{"compound": "Na2CeCdSe4", "space_group": "P2/m", "method": "r2SCAN+rVV10", "cerium electric field gradient (Vzz) [×10²¹ V/m²]": 4.68, "asymmetry parameter η of the Ce EFG tensor": 0.77, "cadmium electric field gradient (Vzz) [×10²¹ V/m²]": 4.28, "asymmetry parameter η of the Cd EFG tensor": 0.38}
{"compound": "SnNbSe2", "space_group": "P-6m2, No. 187", "method": "r2SCAN", "selenium electric field gradient (Vzz) [×10²¹ V/m²]": 4.39, "asymmetry parameter η of the Se EFG tensor": 0.00}
{"compound": "Ca4Pt3Ge", "space_group": "Pmm2", "method": "r2SCAN", "germanium electric field gradient (Vzz) [×10²¹ V/m²]": 5.51, "asymmetry parameter η of the Ge EFG tensor": 0.65, "magnitude of the Ge quadrupole coupling constant [MHz]": 26.1, "frequency of the uppermost Ge NQR line [MHz]": 4.20}
{"compound": "Pd12CuSn3", "space_group": "P4/mmm, No. 123", "method": "r2SCAN", "copper electric field gradient (Vzz) [×10²¹ V/m²]": -0.38, "asymmetry parameter η of the Cu EFG tensor": 0.00, "magnitude of the Cu quadrupole coupling constant [MHz]": 2.03, "frequency of the uppermost Cu NQR line [MHz]": 1.01}
{"compound": "Ag2Ga8Al", "space_group": "C2/m, No. 12", "method": "r2SCAN", "silver electric field gradient (Vzz) [×10²¹ V/m²]": 5.54, "asymmetry parameter η of the Ag EFG tensor": 0.56, "aluminum electric field gradient (Vzz) [×10²¹ V/m²]": -0.95, "asymmetry parameter η of the Al EFG tensor": 0.48, "magnitude of the Al quadrupole coupling constant [MHz]": 3.36, "frequency of the uppermost Al NQR line [MHz]": 0.967}
{"compound": "ordered SrIn2.5Ga1.5", "space_group": "P-4m2, No. 115", "method": "r2SCAN", "strontium electric field gradient (Vzz) [×10²¹ V/m²]": 1.52, "asymmetry parameter η of the Sr EFG tensor": 0.00, "magnitude of the Sr quadrupole coupling constant [MHz]": 11.2, "frequency of the uppermost Sr NQR line [MHz]": 1.87}
{"compound": "K2AgNiBr6", "space_group": "I4/m, No. 87", "method": "r2SCAN+U+rVV10", "nickel electric field gradient (Vzz) [×10²¹ V/m²]": -2.94, "asymmetry parameter η of the Ni EFG tensor": 0.00, "magnitude of the Ni quadrupole coupling constant [MHz]": 11.5, "frequency of the uppermost Ni NQR line [MHz]": 5.75}
{"compound": "Sr2NiCuGa2", "space_group": "Ibam", "method": "r2SCAN", "gallium electric field gradient (Vzz) [×10²¹ V/m²]": 3.56, "asymmetry parameter η of the Ga EFG tensor": 0.15, "magnitude of the Ga quadrupole coupling constant [MHz]": 14.7, "frequency of the uppermost Ga NQR line [MHz]": 7.39}
{"compound": "Mg4GaAl", "space_group": "Amm2", "method": "r2SCAN", "gallium electric field gradient (Vzz) [×10²¹ V/m²]": 2.09, "asymmetry parameter η of the Ga EFG tensor": 0.85, "magnitude of the Ga quadrupole coupling constant [MHz]": 8.64, "frequency of the uppermost Ga NQR line [MHz]": 4.81, "aluminum electric field gradient (Vzz) [×10²¹ V/m²]": -0.76, "asymmetry parameter η of the Al EFG tensor": 0.89}
{"compound": "C8H10Cl2O2Ru", "space_group": "P-1", "method": "r2SCAN+rVV10", "ruthenium electric field gradient (Vzz) [×10²¹ V/m²]": 8.24, "asymmetry parameter η of the Ru EFG tensor": 0.56, "magnitude of the Ru quadrupole coupling constant [MHz]": 91.6, "frequency of the uppermost Ru NQR line [MHz]": 26.1}
{"compound": "KAg2GaF6", "space_group": "P21/c, No. 14", "method": "r2SCAN", "gallium electric field gradient (Vzz) [×10²¹ V/m²]": -1.93, "asymmetry parameter η of the Ga EFG tensor": 0.38, "magnitude of the Ga quadrupole coupling constant [MHz]": 7.97, "frequency of the uppermost Ga NQR line [MHz]": 4.08}
{"compound": "Hf2RhAl3", "space_group": "R-3m", "method": "r2SCAN", "hafnium electric field gradient (Vzz) [×10²¹ V/m²]": -2.03, "asymmetry parameter η of the Hf EFG tensor": 0.00, "magnitude of the Hf quadrupole coupling constant [MHz]": 166, "frequency of the uppermost Hf NQR line [MHz]": 35.5, "rhodium electric field gradient (Vzz) [×10²¹ V/m²]": 4.44, "asymmetry parameter η of the Rh EFG tensor": 0.00}
{"compound": "CaCdGe", "space_group": "P-62m, No. 189", "method": "r2SCAN", "calcium electric field gradient (Vzz) [×10²¹ V/m²]": 1.57, "asymmetry parameter η of the Ca EFG tensor": 0.60, "magnitude of the Ca quadrupole coupling constant [MHz]": 1.55, "frequency of the uppermost Ca NQR line [MHz]": 0.319, "cadmium electric field gradient (Vzz) [×10²¹ V/m²]": -4.62, "asymmetry parameter η of the Cd EFG tensor": 0.49}
{"compound": "C16H11AgN4O3", "space_group": "P-1, No. 2", "method": "r2SCAN+rVV10", "silver electric field gradient (Vzz) [×10²¹ V/m²]": -20.8, "asymmetry parameter η of the Ag EFG tensor": 0.19}
{"compound": "Tl2MnZr2Te6", "space_group": "C2/m, No. 12", "method": "r2SCAN+rVV10", "zirconium electric field gradient (Vzz) [×10²¹ V/m²]": -2.30, "asymmetry parameter η of the Zr EFG tensor": 0.23, "magnitude of the Zr quadrupole coupling constant [MHz]": 9.78, "frequency of the uppermost Zr NQR line [MHz]": 2.91}
{"compound": "SiN2", "space_group": "Pa-3", "method": "r2SCAN", "silicon electric field gradient (Vzz) [×10²¹ V/m²]": 0.099, "asymmetry parameter η of the Si EFG tensor": 0.00, "nitrogen electric field gradient (Vzz) [×10²¹ V/m²]": 9.64, "asymmetry parameter η of the N EFG tensor": 0.00, "magnitude of the N quadrupole coupling constant [MHz]": 4.76, "frequency of the uppermost N NQR line [MHz]": 3.57}